Computed values

TaV2SiC4 (P3m1) by HISS => theoretical energy gap 0.00 eV
Sc3TiAu4 (P4/mmm) by AM05 => theoretical energy gap 0.00 eV
LiBiS2 (R-3m), -1.5% biaxial strain in the (0001) plane by PBEsol => theoretical energy gap 1.39 eV
Mg2STe (I-42d) by HSE06 => theoretical energy gap 3.35 eV
RhPt2Sn (P4/mmm) by HSEsol => theoretical energy gap 0.00 eV
TiTaRu2 (Cmcm) by HSE06 => theoretical energy gap 0.00 eV
RhBr3 (C2/m), P = 1 GPa by r2SCAN => theoretical energy gap 1.45 eV
K3ClBr2 (P-3m1) by vdW-DF3-opt2 => theoretical energy gap 4.39 eV
Pt2Ge2TeS (P21) by AM05 => theoretical energy gap 0.18 eV
ZnCu2GeTeSe3 (Cm) by PBEsol0 => theoretical energy gap 1.18 eV
CsLiCd3O4 (Cm) by HSE06 => theoretical energy gap 2.26 eV
Y2CoPtB (P4/mmm), +3% equibiaxial strain in (110) by HSE06 => theoretical energy gap 0.00 eV